| Crystal | Symmetry | Case | Theory | Remark | Substitutional energy [eV] |
|---|---|---|---|---|---|
| Ca3Ir2Ga | R-3c | Li substituting for Ga, 1 in 4 | rev-vdW-DF2 | doubtful: it includes the strain energy of another functional's geometry | 1.6 |
| Al$_2$Cu$_2$PdIrTi$_2$ | No. 115 | palladium-site lithium, site fraction 1/4 | r2SCAN+rVV10 | - | 2.0 |
| lutetium polonide (LuPo) | No. 225 | lutetium-site lanthanum, site fraction 1/16 | GGA-PBEsol | - | -1.1 |
| BC8 silicon | - | substitutional molybdenum, site fraction 1/64 | r²SCAN | - | 1.8 |
| GaIn$_2$As$_2$Sb | No. 25 | gallium-site silicon (next to 4 As), site fraction 1/4 | LDA | doubtful | 1.1 |
| Ga$_3$In$_3$P$_4$As$_2$ | No. 1 | arsenic-site tin (site 1 of 2), site fraction 1/6 | BEEF-vdW | doubtful: it includes the strain energy of another functional's geometry | 1.8 |
| NbW3S5Te3 | P3m1 | Sb substituting for Te (site 1 of 3), 1 in 12 | PET-MAD-S 1.6 (machine-learned potential) | doubtful: it includes the strain energy of another functional's geometry | 0.7 |
| phi-In$_2$Ag | - | indium-site molybdenum, site fraction 1/16 | r²SCAN | doubtful | 2.3 |
| InAu | No. 194 | indium-site mercury, site fraction 1/16 | HSE | - | 0.5 |
| Zn$_4$Mg$_6$Ba | No. 187 | zinc-site indium (8-fold site), site fraction 1/12 | r²SCAN | - | -0.4 |
| Al$_2$GaIn$_3$Sb$_6$ | No. 3 | indium-site thallium (site 1 of 2), site fraction 1/6 | optB86b-vdW | doubtful: it includes the strain energy of another functional's geometry | 0.6 |
| D022 vanadium trialuminide | - | vanadium-site cadmium, site fraction 1/9 | LDA | doubtful: it includes the strain energy of another functional's geometry | 2.9 |
| In$_7$NP$_3$As$_3$ | No. 44 | indium-site silicon (site 7 of 7), site fraction 1/14 | r2SCAN+D3(BJ) | doubtful: it includes the strain energy of another functional's geometry | 1.0 |
| In$_2$Ni$_8$P | No. 123 | phosphorus-site arsenic, site fraction 1/4 | r²SCAN | - | 1.1 |
| CsRbCdHgSb2 | P3m1 | In substituting for Hg, 1 in 4 | r²SCAN | doubtful | 0.4 |
| C$_2$HO$_2$ | No. 11 | oxygen-site bromine (site 4 of 4), site fraction 1/16 | MACE-MPA-0+D3(BJ) (machine-learned potential) | doubtful: it relaxed to a cell whose proportions differ from the given one's by over 8% | 3.1 |